Calculated properties

r2SCAN gives UNi4As2 in P42/mnm a formation energy of -0.50 eV atom⁻¹.
r2SCAN predicts that Pt2CuAl in P4/mmm has a formation energy of -0.72 eV atom⁻¹.
r2SCAN predicts that Rb2CaCdF6 in Pmc21 has a formation energy of -3.22 eV atom⁻¹.
r2SCAN predicts that Li2Te2O5 (lithium ditellurite) in P21/c has a formation energy of -1.54 eV atom⁻¹.
r2SCAN+rVV10 predicts that orthorhombic antiperovskite Ca3SiO in Pnma has a formation energy of -1.68 eV atom⁻¹.
r2SCAN+rVV10 gives NiNbF8 in P-1 a formation energy of -2.79 eV atom⁻¹.
r2SCAN predicts that CsY3Ru8Ge4Si2As2 in P4/mmm has a formation energy of -0.72 eV atom⁻¹.
Measurements on FeB (Pnma) find a formation enthalpy of -17 kcal/mol (298 K). r2SCAN gives FeB (iron monoboride) in Cmcm a formation energy of -0.27 eV atom⁻¹.
HSE06+D3 gives Cd5(SH)S4Cl in Pmn21 a formation energy of -0.74 eV atom⁻¹.
r2SCAN predicts that Zn2TiGeO6 in R3 has a formation energy of -2.18 eV atom⁻¹.
optB86b-vdW gives NiV2F12 in R-3 a formation energy of -2.62 eV atom⁻¹.
r2SCAN+rVV10 gives SrLa3Si4 in Imm2 a formation energy of -0.74 eV atom⁻¹.
r2SCAN predicts that Ni6RuZn in I41/amd has a formation energy of 0.00 eV atom⁻¹.
r2SCAN gives LaAcCoAlO6 in F-43m a formation energy of -3.07 eV atom⁻¹.
HSE06+D3 gives B3AsP2 in Cmc21 a formation energy of -0.39 eV atom⁻¹.
r2SCAN+rVV10 predicts that Nb14C6NTe7Se7 in P3 has a formation energy of -0.78 eV atom⁻¹.
r2SCAN gives CaBiO(PO4) in P21/c a formation energy of -2.50 eV atom⁻¹.
r2SCAN gives Li47TcO23N in Pm a formation energy of -1.74 eV atom⁻¹.
HSE06 gives Zn2TeSe in I-42d a formation energy of -0.73 eV atom⁻¹.
r2SCAN gives ScH2I in P-3m1 a formation energy of -0.82 eV atom⁻¹.
r2SCAN predicts that ZrNb2C2 in Fddd has a formation energy of -0.70 eV atom⁻¹.
B3LYP gives Pt7RhO15F in Pm a formation energy of -0.63 eV atom⁻¹.
r2SCAN predicts that HfSiAs in I4/mmm has a formation energy of -0.69 eV atom⁻¹.
r2SCANh predicts that Sr2PaN3 in C2/m has a formation energy of -1.52 eV atom⁻¹.
r2SCAN predicts that Mo2O3 (molybdenum sesquioxide) in Pbcn has a formation energy of -1.78 eV atom⁻¹.
r2SCAN gives CsTa14W20Sb4 in P4/mmm a formation energy of -0.13 eV atom⁻¹.
r2SCAN predicts that Hf8Cd2Al2N5 in P-3m1 has a formation energy of -1.16 eV atom⁻¹.
r2SCAN gives GaAl2P3 in Cmc21 a formation energy of -0.66 eV atom⁻¹.
r2SCAN predicts that SnHPO3 in P-3 has a formation energy of -1.60 eV atom⁻¹.
r2SCAN gives Gd3InS6 in Pnnm a formation energy of -1.97 eV atom⁻¹.
rev-vdW-DF2 predicts that Ba4O3 in R-3m has a formation energy of -2.30 eV atom⁻¹.
HSE06 gives Li5CuS3 in C2/c a formation energy of -1.27 eV atom⁻¹.